DFT results

Crystal & Space group & System & Functional & (PF/τ)_max (300 K) [×10¹⁰ W/(m K² s)] & (PF/τ)_max (600 K) [×10¹⁰ W/(m K² s)] & (PF/τ)_max (900 K) [×10¹⁰ W/(m K² s)] \\
\hline
zinc tantalate (ZnTa$_2$O$_6$) & Imm2, No. 44 & p-type transport & r2SCAN with spin–orbit coupling & 12 & 28 & 44 \\